When WGeSi (C2/m) is calculated with GGA-PBEsol, the lowest q = 0 optical phonon frequency ν_opt (minus sign if imaginary) is 114.8 1/cm, the EPC constant λ is 0.130 and the electron mean free path at 300 K is 24.03 nm. We ran optB88-vdW on BaSn2I6 (R-3m) and found that its lowest q = 0 optical phonon frequency ν_opt (minus sign if imaginary) is 15.84 1/cm.